DFT results

rev-vdW-DF2 gives an ordered monolayer of the amine C6H7N (R-NH2 → RNH2*, R = phenyl) on bare Ti(0001) surface (coverage 4.49 molecules nm⁻², 2 per surface cell) (remark: this kind of calculation missed its lab check; r2SCAN+rVV10's magnetism here may be an artefact; such tilts were far too large; not every molecule is bonded to the surface; a ring has leant over, and binds through its carbons; without spin, though the layer may be magnetic) a mean tilt of the tails from the surface normal of 78.5 degrees.
rev-vdW-DF2 gives an ordered monolayer of the amine C18H39N (R-NH2 → RNH2*, R = octadecyl) on bare MgO(100) (3.25 molecules per nm², 2 per cell) (remark: this kind of calculation missed its lab check; such tilts were far too large) a mean tilt of the tails from the surface normal of 55.5 degrees.
rev-vdW-DF2 gives an ordered monolayer of the amine C12H27N (R-NH2 → RNH2*, R = dodecyl) on adsorbate-free RuO2(110) (coverage 5.1 molecules nm⁻², 2 per surface cell) (remark: this kind of calculation missed its lab check; r2SCAN+rVV10's magnetism here may be an artefact; such tilts were far too large; not every molecule is bonded to the surface; without spin, though the layer may be magnetic) a mean tilt of the tails from the surface normal of 24.5 degrees.
rev-vdW-DF2 predicts that an ordered monolayer of the carboxylic acid C9H18O2 (R-COOH → RCOO* + ½ H2, R = octyl) on bare Ni(111) surface (coverage 5.5 molecules nm⁻², 2 per surface cell) (remark: this kind of calculation missed its lab check; such tilts were far too large) has a mean tilt of the tails from the surface normal of 22.5 degrees.
rev-vdW-DF2 predicts that an ordered monolayer of the phosphonic acid C4H11O3P (R-PO(OH)2 → RPO3H* + H*, R = butyl, H* on a surface anion) on clean β-Ga2O3 (010) surface (coverage 4.37 molecules nm⁻², 3 per surface cell) (remark: this kind of calculation missed its lab check; such tilts were far too large; protons moved, so the layer isn't quite the equation's product) has a mean tilt of the tails from the surface normal of 37.7 degrees.
rev-vdW-DF2 gives an ordered monolayer of the aminosilane C10H17NSi (O-H* + R-SiMe2(NMe2) → O-SiMe2R* + HNMe2, R = phenyl) on Si(111), with one OH on each top Si atom (coverage 3.13 molecules nm⁻², 2 per surface cell) (remark: this kind of calculation missed its lab check; such tilts were far too large; includes a rearrangement of the surface) a mean tilt of the tails from the surface normal of 35.5 degrees.
rev-vdW-DF2 predicts that an ordered monolayer of the sulfonic acid C8H18O3S (R-SO3H → RSO3* + ½ H2, R = octyl) on bare Al(111) surface (coverage 4.15 molecules nm⁻², 2 per surface cell) (remark: this kind of calculation missed its lab check; such tilts were far too large) has a mean tilt of the tails from the surface normal of 37 degrees.
rev-vdW-DF2 predicts that an ordered monolayer of the thiol C4H10S (R-SH → RS* + ½ H2, R = butyl) on bare Ru(10-10) surface (coverage 3.49 molecules nm⁻², 2 per surface cell) (remark: this kind of calculation missed its lab check; such tilts were far too large) has a mean tilt of the tails from the surface normal of 66.5 degrees.